Simulation summary

Compound & Space group & Method & Result & lab value \\
\hline
CuY & #63 & r²SCAN & D$_{calc}$ 5.88 g/cc; decomposition energy (negative if stable) 11 meV atom⁻¹; cohesive energy per atom 4.24 eV atom⁻¹; DOS at the Fermi level 0.83 per eV per atom & - \\
MgRu3Sb3 & P2/m & r2SCAN+rVV10 & D$_{calc}$ 9.08 g/cc; decomposition energy (negative if stable) 135 meV atom⁻¹; cohesive energy per atom 4.47 eV atom⁻¹; DOS at the Fermi level 0.48 per eV per atom & - \\
Mn2Co3Be20Al5 & I-4m2 & r²SCAN & D$_{calc}$ 3.69 g/cc; decomposition energy (negative if stable) 10 meV atom⁻¹; cohesive energy per atom 4.08 eV atom⁻¹; DOS at the Fermi level 0.17 per eV per atom & - \\
Pd2Si & I4/mmm & r²SCAN & D$_{calc}$ 8.71 g/cc; cohesive energy per atom 4.91 eV atom⁻¹; DOS at the Fermi level 0.357 per eV per atom & Pd2Si (P-62m): density = 9.59 g/cm³ \\